Simulation summary

cubic HgTlF3 in No. 221, compare: mixture by LDA against the same mixture -> energy in LDA above the mixture of its competing phases 92 meV per atom
monoclinic NaSbS2 in C2/c by PBE -> density 3.49 g/cm³, energy above competing phases -53 meV/atom, cohesive energy 3.17 eV/atom; vs experiment: NaSbS2 (β, NaCl type, high-temperature modification, Fm-3m): density = 3.54 g/cm³ (directly measured, not X-ray density)
Hf4B2O11 in P1 by PBE -> density 6.77 g/cm³, energy above competing phases 27 meV/atom, cohesive energy 7.38 eV/atom
rhombohedral HgK4As2 in No. 166 by r2SCAN+rVV10 -> energy of formation -0.5 eV/atom
trigonal FePb3As8O24 in No. 162 by r2SCAN+U+rVV10 -> energy of formation -1.5 eV/atom
hexagonal Ca3Li3SbP2 in No. 189 by PBE -> density 2.86 g/cm³, energy above competing phases 10 meV/atom, cohesive energy 3.26 eV/atom
Ba3Fe2O7 in I4/mmm by r2SCAN+U -> calculated band gap 0.0 eV
tetragonal Rb2SbF5 in No. 107 by r2SCAN -> density 3.93 g/cm³, energy above competing phases 58 meV/atom, cohesive energy 3.83 eV/atom
K2NiF4-type ZrSr2O4 by HSE06 -> calculated band gap 4.7 eV
orthorhombic CuBaRbO2 in No. 63, ISPIN = 1 by r2SCAN -> shear modulus 22 GPa, Young's modulus 58 GPa
monoclinic Sn5O6 in No. 14 by r2SCAN+rVV10 -> net moment 0.0 μB/atom
scheelite-type WPbO4 in No. 88 by r2SCANh -> net moment 0.0 μB/atom
tetragonal MoAgF8 in No. 85 by r2SCAN+U -> density 2.72 g/cm³
La3Ni2Zn6 in Immm by PBE -> net moment 0.0 μB/atom
NiAsP in Pmn21 by r2SCAN -> energy of formation -0.3 eV/atom
K2NaTiF6 in Fm-3m by PBE -> energy of formation -3.1 eV/atom